{"compound": "rearranged form of bare monoclinic HfO2(001), then modified (O replaced by 2 Cl: 2.8 per nm²)", "system": "recoil ejection of HfCl from the surface, kick along the outward normal to the group HfCl as a whole with ligands that it shared with its neighbours, which has 4 Hf-O, 1 Hf-Cl and 1 Cl-Hf bonds to the surface and whose Hf lies 3.39 Å below the highest atom, 1.06 nm² cell at 0 K, one trajectory after a recoil of 17.78 eV", "method": "r2SCAN molecular dynamics", "remark": "may be off, as the trajectory didn't conserve energy well", "polar emission angle of HfCl2O on clearing the surface [degrees]": 20, "lateral center-of-mass kinetic energy of HfCl2O upon detachment from the surface [eV]": 0.34, "rovibrational kinetic energy of HfCl2O as it clears the surface [eV]": 1.38, "slab kinetic energy at the moment of HfCl2O escape [eV]": 3.08, "maximum substrate atom displacement at the moment of HfCl2O escape [angstrom]": 1.47}